Computed values

- TiTeF8 in P21/c, monoclinic: r²SCAN+rVV10 D_calc 3.91 g/cm³, E_compound − E_competing phases -1 meV atom⁻¹, cohesive energy of the solid 4.42 eV/atom
- Zr4C3 in I4132, cubic: r2SCAN meta-GGA V/N 15.0 Å³ per atom
- Mn2N3 in Pbca, orthorhombic: r2SCAN meta-GGA D_calc 3.83 g/cm³, cohesive energy of the solid 4.13 eV/atom, total DOS at the Fermi energy 0.408 per eV per atom
- CdK4Rb2P2Te in P4/mmm, tetragonal: HSE06 hybrid DFT calculated VBM–CBM gap 1.29 eV
- Cu4O in C2/m: r2SCAN meta-GGA largest local moment 0.57 μB, Js 0.00 T, absolute value of the spin polarization at EF 0.00 %, energy gain of the FM state over the most stable alternative spin configuration -39 meV per magnetic atom
- Al4LaSi3 in C2/m, monoclinic: r2SCAN meta-GGA E_compound − E_competing phases 96 meV atom⁻¹, cohesive energy of the solid 4.23 eV/atom, total DOS at the Fermi energy 0.41 per eV per atom
- TmCrGe in P-62m: r2SCAN meta-GGA V/N 19.5 Å³ per atom
- FeGaO3 in Cm: r²SCAN+U shear modulus 68 GPa, elastic modulus (E) 181 GPa
- InTiN2 in P4/nmm: r2SCAN meta-GGA D_calc 5.95 g/cm³, E_compound − E_competing phases 334 meV atom⁻¹, cohesive energy of the solid 4.87 eV/atom, total DOS at the Fermi energy 0.27 per eV per atom
- LiV3O8 in P21/m: r²SCAN+rVV10 shear modulus 45 GPa, elastic modulus (E) 112 GPa
- Y2Sr2CP2 in P4/nmm, tetragonal: r2SCAN meta-GGA (remark: the magnetic order is undecided) largest local moment 0.03 μB, absolute value of the spin polarization at EF 32 %
- Cu2La3O7 in Cmcm, orthorhombic: r²SCAN+U D_calc 7.11 g/cm³, E_compound − E_competing phases 28 meV atom⁻¹